## Fe2Pd2Pt in I4/mmm
r2SCAN with spin-orbit coupling in second variation results
r2SCAN orbital moment on the atom with the largest magnetic moment: 0.058 Bohr magnetons

## triclinic Ge2O5Sn in P-1
r2SCAN+rVV10 results
mass per unit volume: 6.17 g/cm³
energy above the convex hull of competing phases: 122 meV atom⁻¹
crystal binding energy relative to isolated atoms: 4.91 eV/atom

## hexagonal B3Co3FeNi3 in P6_3mc, (10-11) face
DFT-PBEsol results
E_surf: 2.86 J/m^2

## orthorhombic Ca4O3 in Pmmm
DFT (r2SCAN) results
enthalpy of formation: -2.72 eV/atom

## Ba2NiAlN3 in Pmc21
DFT (r2SCAN) results
enthalpy of formation: -0.81 eV/atom

## orthorhombic Ca2Cu5N3 in Amm2
DFT (r2SCAN) results
volume: 15.3 Å³/atom

## trigonal InO6SbZr in P321
r2SCAN+rVV10 results
volume: 12.1 Å³/atom

## orthorhombic CrPRu in Pnma
DFT (r2SCAN) results
shear modulus of elasticity: 111 GPa
Young's modulus: 279 GPa

## orthorhombic Co2GaMn3 in Cmmm
DFT (r2SCAN) results
theoretical E_gap: 0.00 eV

## monoclinic BiPTa7 in C2/m
r2SCAN+rVV10 results
enthalpy of formation: -0.28 eV/atom

## tetragonal P2Sr2Ta in P4_2/mnm
DFT (r2SCAN) results
magnetization M: 0.00 μ_B/atom

## V2OS3 in Cc
r2SCAN+rVV10 results
volume: 16.9 Å³/atom

## orthorhombic AlAsO4Sn in Pnma
r2SCAN+rVV10 results
volume: 12.9 Å³/atom

## ReFePt2 in I4/mmm
DFT (r2SCAN) results
remark: the magnetic order is undecided
magnetization M: 0.66 μ_B/atom

## monoclinic CTi3 in Cm
DFT (r2SCAN) results
volume: 14.2 Å³/atom

## rhombohedral Al2LaV in R-3m, spin-restricted
DFT (r2SCAN) results
enthalpy of formation: -0.22 eV/atom

## tetragonal AlIr3Mn4 in I-4m2
DFT (r2SCAN) results
volume: 13.8 Å³/atom

## triclinic LiAl(SO3)2·10H2O in P1
hybrid DFT (HSE06) results
theoretical E_gap: 6.32 eV

## triclinic N4NiWZr in P-1
DFT (r2SCAN) results
volume: 12.1 Å³/atom

## orthorhombic Cs2O4Ru in Pnma
DFT (r2SCAN) results
volume: 22.6 Å³/atom

## MnSi2B2O8 in P-1
r2SCAN+U results
K0: 140 GPa

## hexagonal AlCOY in P6_3mc
DFT (r2SCAN) results
mass per unit volume: 4.46 g/cm³
energy above the convex hull of competing phases: 23 meV atom⁻¹
crystal binding energy relative to isolated atoms: 6.38 eV/atom

## triclinic As4CoFeRhSb in P1
r2SCAN+rVV10 results
enthalpy of formation: -0.28 eV/atom

## monoclinic AsGeSbSe5 in C2
r2SCAN+rVV10 results
mass per unit volume: 5.02 g/cm³
energy above the convex hull of competing phases: 22 meV atom⁻¹
crystal binding energy relative to isolated atoms: 3.15 eV/atom

## InNbF8 in P21/c
r2SCAN+rVV10 results
mass per unit volume: 3.81 g/cm³
energy above the convex hull of competing phases: 39 meV atom⁻¹
crystal binding energy relative to isolated atoms: 4.76 eV/atom

## monoclinic FeLi2O12P4 in Pc
r2SCAN+U results
remark: the magnetic order is undecided
magnetization M: 0.00 μ_B/atom

## L10 MnGa in P4/mmm
DFT (r2SCAN) results
K0: 100 GPa

## monoclinic Au2RuTe3 in C2/c, spin-restricted
r2SCAN+rVV10 results
mass per unit volume: 10.70 g/cm³
crystal binding energy relative to isolated atoms: 3.80 eV/atom
density of states at the Fermi level: 0.237 per eV per atom

## Cr5Ge in P-3m1
DFT (r2SCAN) results
largest local moment: 3.04 Bohr magnetons
net magnetization: 0.00 T
unsigned degree of spin polarisation at EF: 0.00 %
E(lowest non-FM order) − E(FM): -237 meV per magnetic atom

## monoclinic Ga3S7 in Pc
r2SCAN+rVV10 results
magnetization M: 0.00 μ_B/atom

## TaCoSi2 in Pnma
DFT (r2SCAN) results
magnetization M: 0.11 μ_B/atom

## rhombohedral Ga2O3Sn in R-3
r2SCAN+rVV10 results
volume: 17.0 Å³/atom